DFT results

We ran HSE on tetragonal Ag2 Cu5 (space group I4/mmm) (started as Immm) and found that its calculated band gap is 0.00 eV.
When orthorhombic ordered Ga0.8Al0.2P0.4As0.6 (space group Imm2) (+2.4% biaxial strain in the (010) plane, other dimensions held) is calculated with GGA-PBEsol, the directional harmonic mean hole mass ⟨1/mh*⟩⁻¹ is 0.127 m_e, the median of the energy distribution of optical transitions is 3.952 eV, the ΔE vs. the undeformed cell is 13.30 meV atom⁻¹ and the mean in-plane stress σ∥ (positive = tensile) is 4.027 GPa.
We ran HSE on monoclinic Pb3 Se7 Zn4 (space group Cm) and found that its mean atomic volume is 29.0 Å³/atom.
We ran HISS on Sr3C (space group Cmme) and found that its mean density of states in a window of roughly ±0.2 eV centred on EF is 0.689 states/eV per atom.